compound	space group	case	functional	remark	result	experiment
yellow mercuric iodide	Cmc2_1, No. 36	at p = 2 GPa	PBEsol+D3(BJ)	doubtful; without LO-TO splitting	top zone-centre optical mode 145 1/cm	HgI2 (red, P42/nmc) at ambient pressure: highest zone-centre phonon = 144 cm⁻¹ (single crystal, B1g mode; some weaker modes not observed, Raman)
Sr3La4O9	R3	-	PBEsol	-	heat of formation -3.16 eV/atom	-
trigonal CsRbLiRhBr6	P3m1, No. 156	(11-20) plane strained biaxially by +3%	r2SCAN	-	average volume per atom 32.7 Å3/atom	-
rhombohedral LiNO3 (lithium nitrate)	R-3c, No. 167	-	G0W0+BSE	-	ground-state direct-exciton binding energy 4.553 eV; energy of the first bright exciton 6.771 eV; refractive index at 589 nm including excitonic effects 1.589	refractive index = 1.435 (at 589 nm, along c)
TiCoAgCu	F-43m	-	LDA	-	net magnetization 0.00 μB per atom	-
rhombohedral SnTe2 (tin ditelluride)	R-3m, No. 166	-	r2SCAN+D3(BJ)	-	wavenumber of the lowest-lying optical phonon at the Brillouin zone centre (negative if imaginary) 74.25 1/cm	-
CoPt3O6	Cmmm	at 2 GPa	PBEsol	not the ground state	average volume per atom 10.9 Å3/atom	-
orthorhombic Ag2SiSe2Te	Cmc2_1, No. 36	-	HSE06	-	calculated direct gap Eg,dir 1.633 eV	-
CdTiSO6	P312	-	r2SCAN+rVV10	-	mh* (harmonic average over directions) 2.481 m0	-
InAl2PAs2	P3m1	+1% uniaxial strain along [0001]	HSE06	-	calculated band-gap energy 1.58 eV	-
cubic Laves phase NaPt2	-	-	PET-MAD-S 1.6 (machine-learned potential)	-	heat of formation -0.43 eV/atom	-
monoclinic GeIBr2	C2/m, No. 12	at p = 8 GPa	r2SCAN+D3(BJ)	-	calculated band-gap energy 1.90 eV	-
CrB-type YGe	-	-	PET-OMAD-S (machine-learned potential)	-	average volume per atom 22.0 Å3/atom	-
hexagonal YTeF	P6_3mc, No. 186	in the unit cell of YSeF	r2SCAN	-	low-frequency dielectric constant 11.6	-
TiTe3	P21/m	at 2 GPa	r2SCAN+D3(BJ)	-	electronic density of states near the Fermi level (within about 0.2 eV) 0.329 states/eV per atom	-
AgIr2Cu	P4/mmm	-	HSE06	-	average volume per atom 14.4 Å3/atom	-